formula & case & method & remark & result \\
\hline
reaction Al(CH3)2(Cp)* → Al(CH3)(Cp)* + CH3* on Al-terminated Ni2Al3(10-11) & - & harmonic transition-state theory on RPBE//rev-vdW-DF2 & an adsorbate's ring lies on the surface, and has nearly left its metal & log10(k1/s⁻¹), forward step, T = 200 °C 11.9; log10(k1/s⁻¹), forward step, T = 300 °C 12.4; log10(k1/s⁻¹), forward step, T = 400 °C 12.8 \\
In-Ga-Zn oxide (amorphous, 10:1:1 metal atomic ratio) & O atom (bonded to 3 In; 3.18 Å from the defect) at an O vacancy with one H 3.6 Å away (charge -1; as H on metal; the missing O was bonded to 3 In and 1 Zn; the metals nearest to the vacant site are In at 1.7 Å, In at 2.0 Å, In at 2.3 Å, In at 3.5 Å and In at 3.9 Å) & HSE06 on r²SCAN geometries & such values missed their lab check; a learned potential made the glass; it may ionize in a larger cell; metals trap two of the electrons, and in HSE06 such forms are almost never as stable as charge +1 & ¹⁷O C_Q 5.54 MHz \\
vitreous La₂O₃ & one He atom, at one cell's lowest site, centred 2.62 Å from the nearest atom of the undisturbed glass, closest contact He to O 2.68 Å & r²SCAN+rVV10 & not checked against measurements; a learned potential made the glass & solution energy E_sol (gas-phase reference, negative = bound) 0.17 eV; ΔZPE of dissolution 0.04 eV \\
hexafluoroacetylacetone (enol) adsorbed on bare monoclinic HfO2(001) & coverage 0.95 per nm², intact & HSE06-D3//r²SCAN+rVV10 & not checked against measurements; the surface is metastable, as it has a lower form; at best metastable, as a reacted form is lower in r2SCAN+rVV10; a bond of the surface opens & adsorption energy (negative if bound) -3.36 eV \\